Calculated properties

| crystal | space group | case | method | remark | thermoelectric power (TEP) at 900 K with doping of 1e+18 per cubic centimetre [uV/K] | thermoelectric power (TEP) at 900 K with doping of 1e+19 per cubic centimetre [uV/K] | thermoelectric power (TEP) at 900 K with doping of 1e+20 per cubic centimetre [uV/K] | thermoelectric power (TEP) at 900 K with doping of 1e+21 per cubic centimetre [uV/K] |
|---|---|---|---|---|---|---|---|---|
| Sn₂CdBeAs₄ | I-42m | hole carriers | r2SCAN+SOC | The undoped crystal's own electrons and holes change the coefficient by 10 μV/K or more up to 10¹⁹ per cm³ at 600 K and up to 10²⁰ at 900 K, and the second set's often at heavier doping and lower temperature too. Those values, of which some even have their sign reversed, hang on the gap, and on giving electrons and holes the same relaxation time. r2SCAN usually makes a gap too narrow. HSE06 gives these bands a gap of 0.60 eV | -120 | 36 | 244 | 111 |
| BiSrBS₄ | C2/m | hole carriers | HSE06+SOC | - | 648 | 450 | 258 | 98 |
| ScMgYS₄ | Imma | hole carriers | HSE06+SOC | - | 745 | 547 | 351 | 170 |
| stannite SnCdCu₂S₄ | - | hole carriers | HSE06+SOC | - | 711 | 530 | 335 | 156 |